Computed values

Ti$_2$Pd$_2$GaSb in #40, pressurized to 10 GPa | r2SCAN | a-axis length 8.389 Å | b lattice parameter 8.412 Å | c lattice constant 11.85 Å | ρ$_{calc}$ 7.943 g/cc | mean distance to the closest neighbouring atom 2.520 Å | shortest center-to-vertex distance in the Ti coordination polyhedron 2.431 Å
CoGaAl in #131, +1% uniaxial deformation along [001] | TM | V/N 14.5 Å^3/atom
Al$_7$N$_5$P$_2$ in #119 | PET-MAD-S 1.6 (machine-learned potential) | modulus of rigidity (Hill average) 85.85 GPa | E$_{VRH}$ 217.7 GPa | stiffness matrix element C11 263.2 GPa | stiffness matrix element C12 76.64 GPa | stiffness matrix element C13 126.2 GPa | stiffness matrix element C33 222.5 GPa
H$_4$Hg$_2$P$_2$BrCl in #25 | rev-vdW-DF2 | calculated direct gap E$_g$,dir 2.413 eV
HfMoN$_2$ in #187, -0.75% equibiaxial strain in (10$\bar{1}$0) | r2SCAN | calculated energy gap 0.00 eV
WSi$_2$ in #62, +0.8% equibiaxial strain in (001) | PBEsol | average DOS within approximately ±0.4 eV of the Fermi level 0.105 states/eV per atom | ΔE vs. the undeformed cell 2.472 meV atom⁻¹ | mean in-plane stress (negative in compression) 3.484 GPa
NbMo4Co in F-43m | PBEsol (remark: not the ground state) | magnetization M 0.36 μB per atom
KLiInAs in R3m | MACE-MPA-0 (machine-learned potential) | bulk modulus 21 GPa
Zr$_2$N$_2$O in #139, +1% equibiaxial strain in (100) | GLLB-SC | calculated direct gap E$_g$,dir 3.677 eV
K$_2$TiN$_2$ in #164 | WC | calculated energy gap 0.00 eV
Ca$_2$CN$_2$H$_2$ in #164, with the lattice vectors of Sr$_2$CN$_2$H$_2$ | PET-OMat-S (machine-learned potential) | modulus of rigidity (Hill average) 19.71 GPa | E$_{VRH}$ 44.80 GPa | stiffness matrix element C11 43.99 GPa | stiffness matrix element C12 2.56 GPa | stiffness matrix element C13 10.32 GPa | stiffness matrix element C33 52.91 GPa
SnPb$_2$TeO$_4$Br$_2$ in #38, -1.2% equibiaxial strain in (100) | r²SCAN+SOC | orientationally averaged effective hole mass (harmonic average) 1.067 mₑ | ΔE vs. the undeformed cell 1.794 meV atom⁻¹ | mean in-plane stress (negative in compression) -1.213 GPa
HgBe$_3$S$_3$Te in #156 | r2SCAN | ΔH$_f$ -0.63 eV per atom
Hg$_2$Al$_3$ in #164 | sX-LDA | average DOS within approximately ±0.2 eV of the Fermi level 0.366 states/eV per atom
TaSe$_5$ in #63, +0.5% equibiaxial strain in (100) | rVV10 | calculated energy gap 0.00 eV
YCr$_2$Si$_2$ in #139, -2% equibiaxial strain in (001) | r2SCAN | magnetization M 0.00 μB per atom